Calculated properties

Within r2SCAN ΔSCF on HSE06 geometries, a Ge atom (bonded to 1 H at 1.51 Å, 1 O at 1.78 Å and 2 Ge at 2.41 to 2.42 Å; bonded to the added H; 1.0 Å into the Ge from the interface) at interstitial H (charge -1; 0.1 Å into the amorphous GeO2 from the interface) in a stack of GeO2 on Ge(001) (remark: atoms' shifts narrowly missed their lab check; one small model of the interface; includes a wider rearrangement of the stack; atoms move off their sites) is found to have a Ge 2p core-level shift (CLS) referenced to the same atom in the defect-free cell of -0.79 eV.